First-principles data

HSE06 hybrid DFT run on Pt₃Ni₄Sn (C2/m) finished: calculated band-gap energy = 0.00 eV
HSE06 hybrid DFT run on Ba₂FeF₆ (I4/mmm) finished: calculated band-gap energy = 3.82 eV
DFT (PBEsol) run on Ba₂CaSn₂O₇ (I4/mmm), external pressure of 10 GPa finished: calculated band-gap energy = 2.87 eV
HSE06 hybrid DFT run on ordered In₀.₆Al₀.₄P₀.₆As₀.₄ (R3m) finished: calculated band-gap energy = 1.53 eV
optB88-vdW run on ordered Si₀.₅Ge₀.₃₇₅Sn₀.₁₂₅ (Amm2) finished: calculated band-gap energy = 0.00 eV
PBE0 run on BaLaAgSe₃ (P2₁/m) finished: calculated band-gap energy = 2.62 eV
HSE06 hybrid DFT run on HfTa₂NiSi₄ (Pmm2), external pressure of 3 GPa finished: calculated band-gap energy = 0.00 eV
TASK run on PdAg₆Au₂In₃ (P3m1), in the PdNi₆Au₂In₃ lattice finished: calculated band-gap energy = 0.00 eV
DFT (PBEsol) run on Bi2SnTeSe4 (P1) finished: calculated band-gap energy = 0.63 eV
r²SCANh run on Si₆H₁₈F₂N₂Pd (C2/m) finished: calculated band-gap energy = 3.63 eV
DFT-LDA run on HfZrTaSe₆ (P3m1), +1% isotropic strain within the (0001) plane finished: calculated band-gap energy = 0.00 eV
WC run on B20 MnSi (P2₁3), external pressure of 15 GPa finished: calculated band-gap energy = 0.00 eV; vs observed: MnSi (P213) at ambient pressure: band gap 0 eV (a metal, no gap)
TM run on Sc₂Pt₃Pd₃ (Pmmm) finished: calculated band-gap energy = 0.00 eV
HSE06 hybrid DFT run on Ag₃Cu₅ (P2/m), +3% isotropic strain within the (001) plane finished: calculated band-gap energy = 0.00 eV
r²SCAN+rVV10 run on MgPt4Ni2Pd2 (Imm2) finished: calculated band-gap energy = 0.00 eV
PBEsol+DMFT run on C40 TiSi₂, external pressure of 4.5 GPa finished: calculated band-gap energy = 0.00 eV; vs observed: TiSi2 (face-centred orthorhombic, Fddd) at ambient pressure: band gap 0 eV (a metal, no gap)